{"formula": "LaMn2Si2", "sg": "I4/mmm", "case": "neutral Si-on-Mn antisite, 25-atom cell", "xc": "DFT-PBE", "mean outward shift of the defect site's first shell of neighbours [Å]": 0.107, "largest shift of a host atom [Å]": 0.113}
{"formula": "W4SeTe7", "sg": "Pm", "case": "neutral point defect Te_W (site 2 of 4), periodic cell with 24 atoms", "xc": "rVV10", "mean outward shift of the defect site's first shell of neighbours [Å]": 0.328, "largest shift of a host atom [Å]": 0.528}